DFT results

Compound  Symmetry  lab value  Method  Result
rhombohedral bismuth oxide (Bi$_2$O$_3$)  R$\bar{3}$c  Bi2O3 (cubic): band gap = 2.9 eV (300 K, approximate); Bi2O3 (β, tetragonal, P-421c): band gap = 2.58 eV  DFT-HSE06  theoretical lowest direct bandgap 3.70 eV; theoretical SOC-corrected band gap 2.99 eV; theoretical smallest direct gap including spin–orbit coupling (SOC) 3.43 eV
C16H12FeO2Se  P-1  -  DFT-HSE06  theoretical lowest direct bandgap 2.75 eV; theoretical SOC-corrected band gap 2.73 eV
Rb2YUTe4  P2/m  -  DFT-HSE06  theoretical lowest direct bandgap 1.34 eV
monoclinic potassium sodium cadmium oxide (KNaCdO$_2$)  C2/m  -  DFT-HSE06  theoretical lowest direct bandgap 2.21 eV; theoretical SOC-corrected band gap 2.17 eV
triclinic C$_{30}$H$_{26}$MnN$_4$O$_4$S$_2$  P$\bar{1}$  -  r2SCAN+rVV10  theoretical lowest direct bandgap 1.04 eV
monoclinic rubidium protactinium oxide (Rb$_3$PaO$_4$)  P2/c  -  DFT-HSE06  theoretical lowest direct bandgap 4.64 eV; theoretical SOC-corrected band gap 4.36 eV; theoretical smallest direct gap including spin–orbit coupling (SOC) 4.41 eV
monoclinic Rb$_2$KYF$_6$  -  -  DFT-HSE06  theoretical lowest direct bandgap 8.68 eV; theoretical SOC-corrected band gap 8.64 eV
orthorhombic Ba-Eu-Mg-Bi compound BaEuMgBi$_2$  Cmc2$_1$  -  DFT-HSE06  theoretical lowest direct bandgap 0.53 eV
monoclinic copper palladium oxide (Cu$_2$Pd$_3$O$_8$)  C2/m  -  DFT-HSE06  theoretical lowest direct bandgap 2.36 eV
triclinic C$_{11}$H$_{14}$ClNO$_3$S  P$\bar{1}$  -  DFT-HSE06  theoretical lowest direct bandgap 4.95 eV; theoretical SOC-corrected band gap 4.93 eV
tetragonal Ca$_3$Cu$_2$O$_4$F$_2$  I4/mmm  -  DFT-r2SCAN  theoretical lowest direct bandgap 1.34 eV
BiCuNiS3  P212121  -  DFT-HSE06  theoretical lowest direct bandgap 1.41 eV; theoretical SOC-corrected band gap 1.22 eV; theoretical smallest direct gap including spin–orbit coupling (SOC) 1.22 eV
chalcopyrite BeSiN$_2$  I$\bar{4}$2d  -  GW (G0W0 from r2SCAN)  theoretical lowest direct bandgap 5.72 eV; Z factor at the valence band edge 0.81; quasiparticle weight at the conduction band minimum 0.85
cubic rubidium lead bromide (Rb$_2$PbBr$_6$)  Fm$\bar{3}$m  -  r2SCAN+rVV10  theoretical lowest direct bandgap 0.36 eV; theoretical SOC-corrected band gap 0.33 eV
triclinic LiBiBO$_3$  P$\bar{1}$  -  DFT-r2SCAN  theoretical lowest direct bandgap 1.33 eV; theoretical SOC-corrected band gap 0.99 eV
Sr4SiAs4  P-43n  -  DFT-HSE06  theoretical lowest direct bandgap 1.73 eV; theoretical SOC-corrected band gap 1.64 eV